Within r²SCAN+rVV10, a substrate-free ZrO2 film with a thickness of 6 cation layers, cut parallel to the (001) plane of the polar Pca21 crystal (bulk P ∥ c, 1×2 cell, 2 × [OH⁻(ads) on the +P face, H⁺(ads) on the −P face] + 2 Sm_Zr + 1 V_O per 53 Å² cell, central layers doped) (remark: not checked against measurements; the doped film is only metastable; sensitive to the arrangement of H; the k-mesh can miss a band edge; 4f levels left out) is found to have an ionisation energy (polarization's positive face) of 6.53 eV, an ionisation energy (polarization's negative face) of 7.03 eV, an electron affinity (polarization's positive face) of 2.56 eV, an electron affinity (polarization's negative face) of 3.06 eV and a computed band gap (counting any surface states) of 4.0 eV.
Within rev-vdW-DF2 on r²SCAN+rVV10 geometries, one HCl molecule in Si40C44H60 model of a-SiC:H at 42 at% H (at one cell's bottleneck, in a ring of 9 Si and 9 C atoms, centred 1.63 Å from the nearest atom of the undisturbed glass, closest contact H to H 1.46 Å) (remark: not checked against measurements; the glass is a bond-switching model; for the intact gas, which may also react with the glass) is found to have a barrier to permeation (highest point of the easiest path through the glass, relative to the free gas) of 2.14 eV and a barrier to diffusion (highest point of the easiest path through the glass, relative to the lowest site) of 2.67 eV.
An Al atom (bonded to 5 O at 1.77 to 1.94 Å; 2.3 Å from the defect's centre; 2.1 Å into the amorphous Al2O3 from the interface) at interstitial H (charge +1; 1.9 Å into the amorphous Al2O3 from the interface) in a stack of a-HfO2-coated a-Al2O3 was studied in HSE06 ΔSCF (remark: atoms' shifts narrowly missed their lab check; one small model of the interface; the frozen core made Al's shifts 12% off in test molecules), where its core-level Al 2p binding-energy shift (relative to the mean line inside the amorphous Al2O3 without the defect) equals 0.92 eV.
Within r²SCAN-D4//ωB97X-D3(BJ), the gas-phase abstraction RuCl4 + CH3 → RuCl3 + CH3Cl (remark: the same calculation in ωB97M-V missed its lab check on activation energies; a ground state's spin is unsure) is found to have an activation enthalpy at 298 K (from separated reactants, quartet path) of -55.7 kJ/mol.
An In atom (bonded to 5 O at 2.07 to 2.24 Å) in amorphous In-Ga-Zn-O (In:Ga:Zn = 2:1:2) (pristine structure from quench run 6) was studied in r2SCAN meta-GGA (remark: such values missed their lab check, which had only other elements; a learned potential made the glass), where its quadrupole coupling C_Q of ¹¹⁵In equals 254 MHz and its field-gradient asymmetry η equals 0.55.
HfS2 (P-3m1) with Nb on 11.1% of the Hf sites (1.7×10²¹ cm⁻³) (bulk layered crystal, periodic array of neutral dopants, at the undoped r2SCAN+rVV10 lattice, no spin-orbit coupling) was studied in TASK on r²SCAN+rVV10 geometries (remark: not checked against measurements; its carriers are neither clearly free nor bound), where its magnetic moment per dopant equals 1 μB, its magnetic moment on Nb equals 0.73 μB and its magnetic moment on Nb's neighbors equals -0.08 μB.
Beryllium at the gallium position (BeGa) in beta-Ga2O3 (charge +1, spin 1, on the Ga site with 4 O at a mean 1.84 Å, about C1 symmetry, nucleus: O with 1 Be at 1.73 Å and 2 Ga at 1.93 to 2.13 Å, 2.67 Å from the atom with the most spin) was studied in r²SCAN on HSE06 geometries (remark: a lower, rearranged state exists; in a test radical the isotropic part was over 25% off the all-electron value), where its isotropic ¹⁷O hyperfine coupling a equals -48.5 MHz and its axial ¹⁷O hyperfine coupling b (A∥ = a + 2b) equals -51.5 MHz.
The band of the O-H stretch of hydrogen-bonded OH bonded to Si (one mode per cell) at the reacting site before the step O-HfCl3* + N2H4 → O-HfCl2(NHNH2)* + HCl (earlier: HfCl4 binds at O-H and loses Cl as HCl) on OH-terminated α-cristobalite SiO2(101) with 4.9 single Si-OH groups per nm² (1.6 nm² per periodic cell) was studied in rev-vdW-DF2 (remark: not checked against measurements), where its infrared intensity (per cell, field normal to the surface) equals 120 km/mol.
An O atom (bonded to 2 In and 2 Zn at 1.88 to 2.48 Å) in amorphous In-Ga-Zn-O (In:Ga:Zn = 3:2:1) (pristine structure from quench run 5) was studied in HSE06 on r²SCAN geometries (remark: such values missed their lab check; a learned potential made the glass; the sign means little, as η is near 1), where its quadrupole coupling C_Q of ¹⁷O equals -1.47 MHz.
Within r²SCAN-D4/SMD//B3LYP-D4, the combined attack of H3PO4 and H3O⁺ on a SiF3-OSi(OH)3 cluster representing SiO2 with Si–O bond rupture in aqueous medium (reactants plus 3 explicit H2O, preformed etchant complex conc. 1 M, associative mechanism) (remark: this method missed its lab check; the change with temperature is unreliable) is found to have a log10 of the Eyring rate per bond in s⁻¹ (80 °C, 1 mol/L of preassociated etchant) of 2.7 and a log10 of the Eyring rate per bond in s⁻¹ (160 °C, 1 mol/L of preassociated etchant) of 2.3.
Within LC-ωPBE-D3(BJ)/SMD//B3LYP-D4, the aqueous oxidation of the Si-Si bond of SiH(OSiH3)2-SiH3 (a cluster model of silicon's native oxide) by peracetic acid with HF (3 further explicit waters, etchant at 1 mol/L, its parts already together, multistep oxidation) (remark: this method missed its lab check) is found to have a Gibbs energy barrier at 25 °C (largest rise from the reactants or any minimum reached first) of 109.9 kJ/mol and a log10 of the Eyring rate per bond in s⁻¹ (25 °C, 1 mol/L of preassociated etchant) of -6.5.
a single Cr adatom at a close-packed step of W(110) was studied in r²SCAN+rVV10 (remark: functionals disagree on its spin; the slab's magnetism may be an artefact), where its energy at the step's foot relative to the terrace equals -0.489 eV.
Within r²SCAN+rVV10, the reaction MgCl2(NMe3)* + NMe3(g) → MgCl2(NMe3)2* at a top Mg atom (originally bonded to 5 O) on (100)-oriented MgO with a clean surface (1.41 nm² slab cell) (remark: not checked against measurements; a state may be metastable) is found to have a reaction energy of the ligand's uptake of -0.35 eV.
Within r2SCAN meta-GGA, an O atom (bonded to 3 In; 3.09 Å from the defect) at interstitial H (charge -1; as H on metal; nearest metals Zn at 1.7 Å, In at 2.2 Å, In at 2.4 Å, Zn at 3.1 Å and In at 3.1 Å) in amorphous In-Zn mixed oxide with a molar In-to-Zn ratio of 5:1 (remark: not checked against measurements; a learned potential made the glass; usually not the lowest form at this charge; includes a lasting rearrangement of the glass; without the cell's charged background, about 0.2 eV higher per unit of positive charge; with the core hole its sign may differ) is found to have an initial-state O 1s binding-energy shift (relative to its element's mean in the defect-free film) of 0.06 eV and an initial-state O 1s binding-energy shift (relative to the same atom without the defect) of 0.08 eV.
An ordered monolayer of the phosphonic acid C12H27O3P (R-PO(OH)2 → RPO3H* + ½ H2, R = dodecyl) on bare Pd(111) was studied in r²SCAN+rVV10 on rev-vdW-DF2 geometries (remark: this kind of calculation missed its lab check; r2SCAN+rVV10's magnetism here may be an artefact; at one density or more, without spin, though the layer may be magnetic), where its packing density with the lowest energy per molecule (out of 3.81, 4.36 and 5.09) equals 3.81 molecules/nm².
Within PBEsol ΔSCF on r²SCAN+rVV10 geometries, an F atom (bonded to Ta, and to Mo of the surface; one of 3 alike) of intact adsorbed TaF5 on clean Mo(110) surface (adsorption density 0.89 nm⁻²) (remark: not checked against measurements; partly dissociated, with a bond stretched by over 18%) is found to have a core-level F 1s binding-energy shift (relative to F bonded to Ta in gaseous TaF5, a mean over 5 such atoms, after adding the adsorbate-free surface's work function) of -3.36 eV.